CrIr5 (space group Cmmm), on the lattice of CrCu5; LDA; calculated VBM–CBM gap: 0.00 eV